Computed values

We ran r²SCAN on the Mg5Bi (10-10) surface (space group P-62m) (t_film = 9.6 Å) (remark: doubtful) and found that its density of states within about 0.2 eV of the Fermi level is 0.553 states/eV per atom.
When the AgIn5Sb (100) surface (space group I4mm) (t_film = 8.2 Å) is calculated with HSE06 (remark: doubtful: the cells may differ in a second way, such as a distortion that only some of them made, so their differences needn't come from the stated change), the density of states within about 0.2 eV of the Fermi level is 0.410 states/eV per atom.
When LaAu4AgGa2 (space group R-3m) is calculated with r2SCAN+D4, the density of states within about 0.2 eV of the Fermi level is 0.330 states/eV per atom.
We ran r²SCAN on the Ru2CuAl3 (100) surface (space group P4/nmm) (t_film = 10.6 Å) (remark: doubtful) and found that its density of states within about 0.2 eV of the Fermi level is 0.387 states/eV per atom.
When a (100) film of Cr5Mn (about 13 Å thick ({100} on the underlying cubic axes), with Ti for the outermost Cr) is calculated with r²SCAN (remark: doubtful), the density of states within about 0.2 eV of the Fermi level is 0.525 states/eV per atom, the spin polarisation near the Fermi level is 3.27 % and the largest spin moment on one atom is 2.989 μB.
We ran LDA on the CaMgBi (100) surface (space group I4/mmm) (t_film = 6.8 Å) (remark: doubtful) and found that its density of states within about 0.2 eV of the Fermi level is 0.470 states/eV per atom.
When the (100) surface of Nb3N (space group Pnma) (5.5 Å film) is calculated with r²SCAN, the density of states within about 0.2 eV of the Fermi level is 0.524 states/eV per atom.
When the (10-11) surface of Fe2Sb3 (space group R-3c) (10.4 Å film) is calculated with HISS, the density of states within about 0.2 eV of the Fermi level is 0.221 states/eV per atom, the spin polarisation near the Fermi level is 29.10 % and the largest spin moment on one atom is 2.946 μB.